{"formula": "4H-silicon carbide", "sg": "P6_3mc", "case": "fluorine–nitrogen complex (F_i–N_C), polytype 4H, quasicubic (k) C lattice site, defect charge +1, total spin 1/2, point group ≈ Cs", "xc": "PBEsol on HSE06 geometries", "remark": "this charge is never the stable one", "net spin on all the C atoms [electrons]": 0.37, "net spin on all the F atoms [electrons]": 0.08, "net spin on all the N atoms [electrons]": 0.48, "net spin on all the Si atoms [electrons]": 0.07}